{"compound": "Al2Ga4InSb7", "space_group": "R3m, #160", "system": "-4.5% biaxial strain parallel to (0001)", "method": "r2SCAN", "calculated direct band gap [eV]": 0.255}
{"compound": "Bi2FeO6Sr", "space_group": "R3, #146", "system": "uniaxial strain ε = +1% along [0001]", "method": "B1WC", "max. atomic spin moment m_s [Bohr magnetons]": 4.080}
{"compound": "TiSiO4 (titanium orthosilicate)", "space_group": "I-4m2, #119", "method": "HSE06", "remark": "doubtful: it includes the strain energy of another functional's geometry", "formation energy [eV atom⁻¹]": -2.9}
{"compound": "As7In8Sb", "space_group": "P-4m2, #115", "system": "+2.4% biaxial strain parallel to (001)", "method": "HSE06", "volume [Å³/atom]": 30}
{"compound": "MgPbTe4Zn2", "space_group": "P3m1, #156", "method": "PET-MAD-S 1.6 (machine-learned potential)", "formation energy [eV atom⁻¹]": -0.6}
{"compound": "Pt3CoGe4", "space_group": "Pm", "method": "PBEsol", "lowest Γ-point phonon frequency excluding acoustic modes (imaginary reported as negative) [cm^-1]": 66.48}
{"compound": "AlIn2O6Ti", "space_group": "R3, #146", "method": "WC", "DOS near E_F (about ±0.2 eV) [states/eV per atom]": 0.478, "spin polarization near E_F [%]": 90.93, "max. atomic spin moment m_s [Bohr magnetons]": 0.603}
{"compound": "chalcopyrite magnesium germanium arsenide", "system": "+2.4% biaxial strain parallel to (100)", "method": "PBEsol", "effective mass of electrons [m0]": 0.06}
{"compound": "CePd2Al3In5", "space_group": "Cm", "method": "PBEsol", "a-axis lattice constant [angstrom]": 12.15, "cell parameter along the b axis [angstrom]": 4.677, "length of lattice vector c [angstrom]": 9.394, "ρ [g/cc]": 7.392, "average distance from each atom to its closest neighbor [angstrom]": 2.677, "∠(a, c) of the conventional cell [°]": 122.0}
{"compound": "Xe (xenon)", "space_group": "P6_3/mmc, #194", "system": "-3.6% biaxial strain parallel to (0001)", "method": "r2SCAN+D3(BJ)", "volume [Å³/atom]": 58}
{"compound": "CuTe2V", "space_group": "P2_1/m, #11", "method": "PET-OMat-S (machine-learned potential)", "VRH shear modulus G [GPa]": 30.19, "E_Hill [GPa]": 74.93, "Hill-averaged Poisson ratio": 0.241, "longitudinal wave velocity of the polycrystalline aggregate [km s⁻¹]": 3.647, "transverse wave speed c_T in a polycrystalline solid [km s⁻¹]": 2.131, "Debye characteristic temperature from elastic data [K]": 247.1}
{"compound": "vacancy-ordered double perovskite cesium hexabromoplatinate", "method": "MACE-MPA-0 (machine-learned potential)", "VRH shear modulus G [GPa]": 5.51, "E_Hill [GPa]": 13.85, "elastic stiffness coefficient c11 [GPa]": 16.44, "elastic stiffness coefficient c12 [GPa]": 6.03, "elastic stiffness coefficient c44 [GPa]": 5.72, "Hill-averaged Poisson ratio": 0.257}
{"compound": "Co2IrRu3Ta2", "space_group": "Pmm2, #25", "method": "SevenNet-0 (machine-learned potential)", "B_0 [GPa]": 250}
{"compound": "BiNaSTe", "space_group": "R3m, #160", "method": "SevenNet-0 (machine-learned potential)", "lowest Γ-point phonon frequency excluding acoustic modes (imaginary reported as negative) [cm^-1]": 53.66}
{"compound": "FeNi4Pt3", "space_group": "Pmm2, #25", "method": "MGGAC", "calculated band gap E_g [eV]": 0.0}
{"compound": "Ba2BrGaO3", "space_group": "P4/nmm, #129", "system": "at 3 gigapascals", "method": "PBEsol", "hole effective mass (harmonic mean over directions) [m0]": 1.988}